Relaxed structures from a DFT study of interstitial Ga at the Frank partial of interstitial type in Si (Fd-3m)

They can include metastable forms and reference structures, such as a clean host or a free molecule. Learned potentials proposed many of the starting structures, and made any amorphous part.

The defect in the dipole's cell (GaSi624, net moment 1 μB), relaxed in r2SCAN:
625
Lattice="20.0514 -20.3168 -0.0005 20.2121 20.3168 -0.0013 0 0 15.3992" pbc="T T T"
Si 25.355 -12.418 0.018
Si 18.648 -9.763 0.021
Si 14.152 -9.112 0.009
Si 20.895 -9.029 0.037
Si 14.155 -6.733 0.045
Si 28.118 3.312 0.049
Si 25.584 6.813 0.034
Si 18.807 9.02 0.035
Si 25.592 9.206 0
Si 21.054 9.775 0.015
Si 14.334 12.391 0.016
Si 25.368 -10.08 0.052
Si 27.655 -9.567 0.094
Si 27.648 -7.194 0.101
Si 20.916 -6.682 0.074
Si 29.928 -6.669 0.091
Si 23.192 -6.021 0.09
Si 16.39 -5.879 0.067
Si 29.941 -4.308 0.095
Si 23.233 -3.653 0.122
Si 16.401 -3.504 0.115
Si 25.515 -2.983 0.138
Si 11.806 -2.802 0.121
Si 18.681 -2.732 0.121
Si 21.07 2.751 0.117
Si 23.352 3.536 0.104
Si 16.47 3.599 0.133
Si 23.355 5.92 0.059
Si 16.511 5.975 0.094
Si 9.785 6.542 0.127
Si 18.79 6.668 0.072
Si 12.053 7.115 0.112
Si 12.05 9.49 0.091
Si 14.328 10.045 0.053
Si 25.457 -0.571 0.232
Si 18.735 -0.362 0.184
Si 21.015 0.378 0.179
Si 14.181 2.887 0.162
Si 9.762 4.15 0.174
Si 14.185 0.47 0.276
Si 27.77 -0.455 0.391
Si 11.92 -0.293 0.427
Si 29.281 1.312 0.434
Si 8.283 -1.33 1.472
Si 5.995 -1.13 1.598
Si 33.419 1.187 1.598
Si 33.558 -1.072 1.701
Si 5.937 1.129 1.655
Si 3.824 1.953 1.743
Si 37.766 1.981 1.743
Si 22.054 18.354 1.737
Si 19.705 -19.146 1.758
Si 17.553 -15.993 1.848
Si 6.379 -4.747 1.844
Si 8.5 -3.62 1.844
Si 35.702 -1.905 1.753
Si 22.115 16.014 1.837
Si 19.903 19.161 1.758
Si 24.114 -16.068 1.873
Si 19.749 -15.206 1.862
Si 26.444 -13.268 1.943
Si 13.117 -13.115 1.894
Si 19.752 -12.876 1.903
Si 15.296 -12.183 1.905
Si 21.987 -12.157 1.921
Si 15.295 -9.833 1.936
Si 10.823 -9.531 1.902
Si 10.861 -7.159 1.895
Si 33.306 -4.735 1.887
Si 35.59 -4.223 1.866
Si 31.13 1.6 1.871
Si 6.361 4.727 1.9
Si 33.375 4.891 1.888
Si 28.865 7.284 1.904
Si 22.207 9.038 1.942
Si 28.893 9.651 1.905
Si 24.431 9.907 1.923
Si 17.703 12.155 1.916
Si 24.431 12.264 1.887
Si 19.935 12.889 1.897
Si 13.246 13.249 1.939
Si 26.612 13.247 1.869
Si 19.921 15.221 1.855
Si 28.746 -10.472 2.024
Si 22.01 -9.824 1.96
Si 24.287 -9.213 1.981
Si 17.521 -8.999 1.952
Si 31.009 -7.555 2.025
Si 24.309 -6.854 2.013
Si 17.535 -6.64 1.99
Si 26.591 -6.255 2.034
Si 12.989 -6.009 1.975
Si 19.797 -5.877 2.004
Si 12.976 -3.579 2.037
Si 19.834 -3.513 2.041
Si 15.241 -2.73 2.047
Si 24.542 2.751 2.011
Si 19.911 3.529 2.037
Si 26.803 3.669 2.009
Si 31.235 3.899 1.986
Si 19.937 5.894 1.999
Si 26.747 6.1 1.971
Si 13.121 6.188 2.041
Si 22.199 6.674 1.979
Si 15.4 6.818 2.015
Si 8.699 7.47 2.038
Si 15.418 9.181 1.979
Si 17.691 9.817 1.956
Si 10.967 10.395 2.021
Si 26.651 -3.856 2.057
Si 28.994 -3.449 2.122
Si 22.127 -2.794 2.051
Si 22.17 -0.412 2.107
Si 17.59 0.423 2.115
Si 17.619 2.798 2.059
Si 10.799 3.146 2.133
Si 13.082 3.786 2.078
Si 15.319 -0.338 2.173
Si 24.451 0.346 2.152
Si 10.875 0.714 2.428
Ga 28.814 -1.094 2.473
Si 8.816 -0.064 3.335
Si 5.011 -1.916 3.545
Si 34.551 1.955 3.512
Si 2.852 -1.155 3.65
Si 30.795 0.111 3.612
Si 36.721 1.184 3.64
Si 7.139 1.596 3.574
Si 20.729 -18.344 3.683
Si 32.465 -1.58 3.681
Si 36.772 -1.132 3.662
Si 2.817 1.156 3.665
Si 18.869 18.363 3.677
Si 20.825 -16.004 3.781
Si 23.044 -15.272 3.801
Si 16.484 -15.218 3.789
Si 23.078 -12.96 3.843
Si 16.443 -12.893 3.823
Si 18.655 -12.092 3.835
Si 11.966 -10.182 3.833
Si 7.572 -7.664 3.804
Si 9.711 -6.511 3.81
Si 5.171 -4.202 3.759
Si 9.726 -4.126 3.793
Si 32.247 -3.892 3.831
Si 7.447 3.875 3.821
Si 34.531 4.248 3.79
Si 32.14 7.78 3.822
Si 27.744 10.295 3.83
Si 21.051 12.117 3.824
Si 23.261 12.932 3.808
Si 16.609 12.963 3.835
Si 16.623 15.28 3.788
Si 23.216 15.253 3.767
Si 18.838 16.019 3.773
Si 25.359 -12.413 3.869
Si 25.376 -10.073 3.905
Si 18.662 -9.751 3.872
Si 27.662 -9.556 3.947
Si 14.131 -9.135 3.864
Si 20.911 -9.009 3.888
Si 14.145 -6.748 3.898
Si 20.939 -6.657 3.924
Si 23.222 -5.975 3.938
Si 16.383 -5.887 3.918
Si 23.368 3.531 3.937
Si 29.958 4.32 3.878
Si 23.357 5.917 3.904
Si 16.511 5.974 3.942
Si 18.79 6.668 3.92
Si 29.982 6.679 3.857
Si 25.581 6.824 3.891
Si 18.808 9.02 3.883
Si 25.589 9.213 3.855
Si 12.051 9.491 3.946
Si 21.054 9.775 3.863
Si 14.329 10.045 3.902
Si 14.335 12.39 3.864
Si 27.665 -7.18 3.96
Si 29.949 -6.677 3.997
Si 23.28 -3.594 3.969
Si 16.397 -3.509 3.965
Si 25.58 -2.897 3.983
Si 11.804 -2.801 3.972
Si 18.679 -2.735 3.969
Si 18.736 -0.363 4.029
Si 21.019 0.376 4.021
Si 21.079 2.751 3.958
Si 14.181 2.885 4.011
Si 27.955 2.878 3.952
Si 16.47 3.599 3.981
Si 9.763 4.149 4.024
Si 9.786 6.541 3.978
Si 12.053 7.115 3.963
Si 29.967 -4.318 4.05
Si 25.629 -0.466 4.083
Si 14.183 0.469 4.124
Si 11.918 -0.293 4.277
Si 27.94 0.337 4.265
Si 8.278 -1.328 5.323
Si 5.989 -1.129 5.448
Si 5.934 1.13 5.503
Si 33.697 1.168 5.483
Si 31.419 1.41 5.469
Si 19.701 -19.144 5.596
Si 35.823 -1.947 5.61
Si 33.721 -1.098 5.567
Si 3.821 1.953 5.591
Si 37.762 1.984 5.575
Si 22.048 18.357 5.58
Si 19.894 19.161 5.599
Si 24.115 -16.068 5.722
Si 17.568 -15.991 5.704
Si 19.762 -15.203 5.715
Si 13.097 -13.172 5.736
Si 10.859 -7.161 5.747
Si 6.376 -4.743 5.696
Si 35.623 -4.25 5.724
Si 8.498 -3.618 5.695
Si 31.203 3.716 5.735
Si 6.361 4.727 5.749
Si 33.326 4.821 5.715
Si 24.429 12.265 5.739
Si 19.936 12.888 5.744
Si 26.609 13.251 5.723
Si 19.922 15.22 5.701
Si 22.114 16.017 5.684
Si 26.445 -13.267 5.793
Si 19.761 -12.872 5.754
Si 15.28 -12.209 5.75
Si 21.995 -12.149 5.771
Si 15.286 -9.854 5.783
Si 22.02 -9.814 5.809
Si 10.815 -9.533 5.756
Si 24.296 -9.194 5.829
Si 17.515 -9.007 5.8
Si 17.533 -6.647 5.837
Si 12.985 -6.012 5.826
Si 33.335 -4.746 5.75
Si 19.936 5.893 5.847
Si 26.734 6.077 5.818
Si 22.198 6.67 5.827
Si 28.829 7.293 5.778
Si 22.205 9.036 5.791
Si 15.42 9.18 5.829
Si 28.883 9.659 5.766
Si 17.692 9.818 5.804
Si 24.427 9.909 5.776
Si 17.704 12.156 5.762
Si 13.259 13.241 5.796
Si 28.75 -10.47 5.875
Si 31.023 -7.569 5.901
Si 24.321 -6.83 5.86
Si 26.604 -6.222 5.881
Si 19.797 -5.878 5.851
Si 26.643 -3.81 5.91
Si 12.974 -3.58 5.887
Si 19.834 -3.515 5.887
Si 28.921 -3.182 5.949
Si 22.127 -2.79 5.895
Si 15.239 -2.731 5.896
Si 22.169 -0.412 5.945
Si 17.621 2.797 5.905
Si 24.505 2.751 5.88
Si 19.914 3.528 5.881
Si 26.757 3.628 5.867
Si 13.084 3.782 5.927
Si 13.124 6.183 5.889
Si 15.401 6.816 5.864
Si 8.7 7.471 5.888
Si 10.974 10.384 5.885
Si 15.318 -0.339 6.02
Si 24.45 0.348 5.977
Si 17.587 0.422 5.959
Si 10.8 3.145 5.983
Si 28.844 -0.722 6.272
Si 10.873 0.713 6.278
Si 8.812 -0.062 7.185
Si 30.853 0.082 7.257
Si 5.002 -1.911 7.395
Si 7.131 1.595 7.426
Si 34.664 1.959 7.429
Si 20.723 -18.344 7.53
Si 32.527 -1.58 7.487
Si 2.841 -1.154 7.501
Si 36.82 -1.139 7.534
Si 2.812 1.156 7.513
Si 36.807 1.176 7.517
Si 18.905 18.356 7.543
Si 20.833 -16.004 7.633
Si 16.476 -15.215 7.631
Si 5.167 -4.197 7.609
Si 9.724 -4.126 7.644
Si 34.522 4.25 7.627
Si 23.213 15.258 7.616
Si 18.853 16.013 7.628
Si 23.049 -15.27 7.651
Si 23.083 -12.957 7.692
Si 16.442 -12.893 7.669
Si 25.363 -12.406 7.717
Si 18.654 -12.093 7.681
Si 11.963 -10.203 7.676
Si 18.659 -9.753 7.72
Si 14.127 -9.146 7.709
Si 20.908 -9.011 7.736
Si 7.567 -7.661 7.658
Si 14.143 -6.757 7.745
Si 9.708 -6.511 7.66
Si 32.252 -3.877 7.666
Si 7.445 3.873 7.671
Si 29.97 4.21 7.669
Si 29.992 6.602 7.67
Si 25.574 6.804 7.741
Si 32.132 7.752 7.659
Si 18.807 9.02 7.732
Si 25.585 9.202 7.704
Si 21.053 9.774 7.712
Si 27.734 10.298 7.685
Si 21.049 12.117 7.673
Si 14.345 12.384 7.719
Si 23.256 12.938 7.656
Si 16.619 12.952 7.691
Si 16.642 15.268 7.65
Si 25.38 -10.064 7.751
Si 27.667 -9.545 7.792
Si 27.664 -7.163 7.802
Si 20.933 -6.661 7.772
Si 29.93 -6.592 7.81
Si 23.213 -5.979 7.787
Si 16.38 -5.892 7.765
Si 29.943 -4.189 7.843
Si 23.257 -3.602 7.821
Si 16.395 -3.513 7.812
Si 25.543 -2.898 7.84
Si 11.804 -2.802 7.822
Si 18.675 -2.737 7.815
Si 21.061 2.749 7.814
Si 27.914 2.836 7.807
Si 23.34 3.53 7.801
Si 16.474 3.598 7.83
Si 23.346 5.915 7.759
Si 16.512 5.973 7.792
Si 9.786 6.538 7.827
Si 18.791 6.667 7.77
Si 12.056 7.102 7.814
Si 12.058 9.471 7.795
Si 14.333 10.039 7.754
Si 25.532 -0.471 7.949
Si 18.728 -0.366 7.873
Si 21.007 0.375 7.86
Si 14.184 2.884 7.861
Si 9.761 4.146 7.874
Si 14.184 0.468 7.973
Si 11.918 -0.294 8.126
Si 27.789 0.296 8.104
Si 8.274 -1.326 9.171
Si 31.382 1.387 9.181
Si 5.984 -1.128 9.299
Si 33.666 1.162 9.321
Si 33.714 -1.102 9.417
Si 5.925 1.13 9.356
Si 3.809 1.951 9.445
Si 22.056 18.355 9.444
Si 19.732 -19.146 9.464
Si 17.567 -15.989 9.547
Si 6.372 -4.737 9.546
Si 8.496 -3.615 9.544
Si 35.82 -1.944 9.46
Si 37.803 1.985 9.454
Si 22.119 16.016 9.539
Si 19.905 19.16 9.47
Si 24.113 -16.07 9.574
Si 19.76 -15.203 9.561
Si 26.444 -13.269 9.64
Si 13.092 -13.181 9.576
Si 19.761 -12.872 9.601
Si 15.275 -12.215 9.595
Si 21.994 -12.151 9.619
Si 15.282 -9.859 9.629
Si 10.815 -9.545 9.598
Si 17.511 -9.012 9.647
Si 10.86 -7.169 9.591
Si 33.328 -4.742 9.592
Si 35.619 -4.249 9.569
Si 31.2 3.684 9.561
Si 6.36 4.726 9.599
Si 33.318 4.81 9.555
Si 28.845 7.249 9.601
Si 22.202 9.038 9.642
Si 28.891 9.628 9.598
Si 24.421 9.916 9.619
Si 17.708 12.15 9.619
Si 24.425 12.271 9.585
Si 19.939 12.886 9.598
Si 13.256 13.244 9.639
Si 26.603 13.259 9.572
Si 19.929 15.218 9.557
Si 28.747 -10.472 9.718
Si 22.016 -9.817 9.657
Si 24.292 -9.199 9.677
Si 31.015 -7.558 9.701
Si 24.312 -6.837 9.708
Si 17.527 -6.652 9.685
Si 26.594 -6.23 9.727
Si 12.986 -6.016 9.673
Si 19.788 -5.885 9.699
Si 12.975 -3.583 9.735
Si 19.82 -3.521 9.737
Si 22.106 -2.797 9.747
Si 15.239 -2.733 9.745
Si 24.488 2.743 9.737
Si 19.912 3.528 9.741
Si 26.748 3.61 9.726
Si 19.934 5.893 9.7
Si 26.734 6.062 9.668
Si 13.125 6.18 9.742
Si 22.195 6.672 9.681
Si 15.402 6.814 9.715
Si 8.699 7.47 9.734
Si 15.422 9.177 9.68
Si 17.694 9.814 9.657
Si 10.969 10.391 9.708
Si 26.627 -3.821 9.752
Si 28.906 -3.187 9.794
Si 22.122 -0.418 9.797
Si 24.378 0.341 9.834
Si 17.588 0.42 9.81
Si 17.619 2.796 9.76
Si 10.8 3.144 9.832
Si 13.084 3.78 9.778
Si 15.318 -0.34 9.869
Si 28.804 -0.732 10.086
Si 10.875 0.712 10.127
Si 8.813 -0.062 11.033
Si 30.831 0.109 11.003
Si 5.006 -1.912 11.251
Si 32.479 -1.576 11.318
Si 7.134 1.596 11.272
Si 34.635 1.956 11.269
Si 20.723 -18.345 11.404
Si 2.846 -1.153 11.361
Si 36.793 -1.139 11.396
Si 2.812 1.157 11.378
Si 36.783 1.175 11.363
Si 18.884 18.358 11.403
Si 20.823 -16.005 11.485
Si 23.041 -15.275 11.501
Si 16.478 -15.217 11.474
Si 23.075 -12.964 11.542
Si 16.442 -12.895 11.513
Si 18.652 -12.097 11.528
Si 11.965 -10.201 11.522
Si 7.571 -7.664 11.496
Si 9.71 -6.51 11.503
Si 5.169 -4.197 11.464
Si 9.726 -4.125 11.489
Si 32.238 -3.883 11.506
Si 7.446 3.875 11.521
Si 29.983 4.198 11.509
Si 34.525 4.251 11.465
Si 30.002 6.595 11.509
Si 32.136 7.753 11.501
Si 25.585 9.219 11.542
Si 27.743 10.294 11.516
Si 21.05 12.117 11.528
Si 23.259 12.934 11.51
Si 16.614 12.955 11.54
Si 16.636 15.271 11.497
Si 23.215 15.254 11.471
Si 18.848 16.014 11.477
Si 25.356 -12.417 11.565
Si 25.37 -10.079 11.599
Si 18.655 -9.758 11.567
Si 27.656 -9.563 11.638
Si 14.128 -9.146 11.557
Si 20.902 -9.02 11.584
Si 27.65 -7.19 11.644
Si 14.143 -6.756 11.594
Si 20.923 -6.67 11.62
Si 29.929 -6.662 11.626
Si 23.2 -5.996 11.635
Si 16.379 -5.892 11.615
Si 29.944 -4.297 11.627
Si 23.351 5.92 11.61
Si 16.511 5.973 11.644
Si 18.79 6.667 11.623
Si 25.573 6.832 11.574
Si 18.807 9.02 11.587
Si 12.052 9.486 11.635
Si 21.053 9.775 11.566
Si 14.33 10.041 11.601
Si 14.339 12.386 11.565
Si 23.237 -3.62 11.668
Si 16.393 -3.514 11.663
Si 25.519 -2.934 11.687
Si 11.805 -2.801 11.67
Si 18.673 -2.738 11.669
Si 18.722 -0.366 11.73
Si 20.997 0.375 11.723
Si 21.07 2.75 11.672
Si 27.922 2.812 11.655
Si 14.182 2.884 11.712
Si 23.357 3.534 11.666
Si 16.47 3.598 11.682
Si 9.762 4.148 11.723
Si 9.785 6.54 11.675
Si 12.053 7.112 11.658
Si 25.472 -0.505 11.775
Si 14.187 0.468 11.824
Si 27.706 0.233 11.908
Si 11.92 -0.294 11.975
Si 8.283 -1.328 13.021
Si 31.356 1.407 12.95
Si 5.994 -1.129 13.15
Si 5.938 1.131 13.207
Si 33.633 1.161 13.158
Si 19.692 -19.145 13.325
Si 35.762 -1.935 13.318
Si 33.639 -1.101 13.274
Si 3.825 1.953 13.297
Si 37.748 1.98 13.32
Si 22.047 18.357 13.296
Si 19.893 19.161 13.324
Si 24.113 -16.068 13.424
Si 17.548 -15.994 13.402
Si 19.745 -15.211 13.414
Si 13.104 -13.166 13.418
Si 15.284 -12.208 13.44
Si 10.821 -9.531 13.443
Si 10.86 -7.16 13.437
Si 6.379 -4.746 13.395
Si 33.324 -4.744 13.431
Si 35.611 -4.245 13.415
Si 8.501 -3.619 13.393
Si 31.223 3.71 13.412
Si 6.36 4.727 13.449
Si 33.334 4.824 13.392
Si 28.865 7.276 13.439
Si 28.893 9.646 13.437
Si 24.431 12.264 13.437
Si 19.935 12.888 13.449
Si 26.612 13.248 13.419
Si 19.922 15.22 13.409
Si 22.114 16.016 13.39
Si 26.443 -13.268 13.491
Si 19.746 -12.882 13.452
Si 21.98 -12.167 13.469
Si 15.287 -9.852 13.478
Si 21.998 -9.837 13.507
Si 24.271 -9.232 13.526
Si 17.515 -9.009 13.496
Si 17.529 -6.649 13.535
Si 12.988 -6.01 13.521
Si 26.781 3.692 13.53
Si 26.737 6.113 13.493
Si 22.197 6.675 13.531
Si 22.206 9.038 13.493
Si 15.418 9.181 13.53
Si 17.691 9.819 13.508
Si 24.43 9.908 13.472
Si 17.702 12.156 13.471
Si 13.25 13.243 13.486
Si 28.745 -10.473 13.569
Si 31.012 -7.563 13.553
Si 24.28 -6.88 13.556
Si 26.554 -6.297 13.575
Si 19.791 -5.884 13.55
Si 26.574 -3.916 13.591
Si 12.976 -3.58 13.585
Si 19.826 -3.519 13.589
Si 28.867 -3.421 13.551
Si 22.114 -2.8 13.602
Si 15.241 -2.731 13.596
Si 17.618 2.797 13.61
Si 24.529 2.753 13.601
Si 19.909 3.529 13.59
Si 13.083 3.785 13.627
Si 19.935 5.893 13.551
Si 13.122 6.188 13.589
Si 15.4 6.817 13.565
Si 8.698 7.47 13.585
Si 10.967 10.389 13.56
Si 28.684 -1.082 13.711
Si 22.136 -0.416 13.653
Si 15.319 -0.339 13.723
Si 24.4 0.342 13.691
Si 17.588 0.422 13.666
Si 10.8 3.146 13.683
Si 10.878 0.713 13.977
Si 30.602 -0.097 14.499
Si 8.818 -0.064 14.884
Si 5.012 -1.915 15.096
Si 7.142 1.596 15.125
Si 34.533 1.954 15.139
Si 20.729 -18.345 15.241
Si 32.366 -1.569 15.169
Si 2.854 -1.155 15.204
Si 36.764 -1.134 15.242
Si 2.817 1.156 15.219
Si 36.705 1.18 15.231
Si 20.823 -16.005 15.333
Si 16.457 -15.222 15.331
Si 7.575 -7.671 15.349
Si 5.171 -4.201 15.31
Si 9.728 -4.129 15.341
Si 32.227 -3.89 15.343
Si 34.494 4.253 15.328
Si 23.216 15.253 15.318
Si 18.838 16.018 15.328
Si 18.862 18.363 15.251
Si 23.042 -15.274 15.351
Si 23.073 -12.964 15.392
Si 16.429 -12.898 15.369
Si 18.642 -12.103 15.381
Si 11.994 -10.135 15.372
Si 9.713 -6.515 15.356
Si 7.447 3.876 15.371
Si 30.155 4.468 15.384
Si 30.089 6.782 15.363
Si 32.208 7.848 15.353
Si 27.748 10.285 15.37
Si 21.05 12.117 15.376
Si 23.26 12.933 15.358
Si 16.608 12.964 15.392
Si 16.623 15.282 15.352
